Calculated properties

Lu2S2BrI in Pmm2 was studied in DSH+SOC, where its computed minimum direct band gap equals 4.347 eV.